We ran SevenNet-l3i5 (machine-learned potential) on a Ga_Ge center in LuCo2Ge2 (space group I4/mmm, tetragonal) (1/10 substitution) and found that its substitution energy is 0.5 eV.
We ran DFT (LDA) on a V_O^{0} center (next to 2 Ga) in BiGaO3 (space group P2_1/c, monoclinic) (40-atom supercell) and found that its theoretical widest gap near the Fermi level is 1.915 eV and its theoretical gap between filled and empty levels is 1.915 eV.
We ran HSE06+D3(BJ) on an isolated sheet of ZnRe2O8 (zinc perrhenate) (space group P-3m1, trigonal) (1-layer) and found that its theoretical smallest direct gap is 5.584 eV.
We ran hybrid DFT (HSE06) on a Pt_Pb center in B1 lead selenide (1/16 substitution) (remark: doubtful) and found that its net spin moment of the cell is 2 μB and its largest spin moment on one atom is 0.939 μB.
When Ni5Ge(1 0 0) (space group C2/m, monoclinic) (slab thickness = 3.7 Å) is calculated with HISS (remark: doubtful: the run may have ended in a false, metastable or unconverged electronic or spin state), the density of states within about 0.2 eV of the Fermi level is 0.285 states/eV per atom, the spin polarisation near the Fermi level is -13.04 % and the largest spin moment on one atom is 0.974 μB.
When brannerite-type UTi2O6 is calculated with DFT (r2SCAN), the net moment is 0.2 μB/atom.
When a Br_S center in a sheet of TaS2 (tantalum disulfide) (1/24 substitution) is calculated with r²SCAN+SOC, the density of states within about 0.4 eV of the Fermi level is 0.325 states/eV per atom.
We ran hybrid DFT (HSE06) on V substituting for Sc in rock-salt ScSe (space group Fm-3m) (1 in 16) and found that its density of states within about 0.4 eV of the Fermi level is 0.421 states/eV per atom, its spin polarisation near the Fermi level is -2.84 %, its net spin moment of the cell is 3.36 μB and its largest spin moment on one atom is 2.663 μB.
When Au2SnBi(11-20) (space group P-6m2, hexagonal) (slab thickness = 8.9 Å) is calculated with HISS, the work function is 4.5 eV.
When D019 Ti3Sn (space group P6_3/mmc, hexagonal) is calculated with mBEEF, the density of states within about 0.4 eV of the Fermi level is 1.117 states/eV per atom.
We ran HSE03 on a V_C^{0} center (site 4 of 6) in Cr3WMo2C6 (space group P3m1, trigonal) (48-atom supercell) and found that its density of states within about 0.4 eV of the Fermi level is 0.255 states/eV per atom.
When MgScHfFe(1 1 0) (space group P4mm, tetragonal) (slab thickness = 10.8 Å) is calculated with hybrid DFT (HSE06), the density of states within about 0.2 eV of the Fermi level is 0.387 states/eV per atom.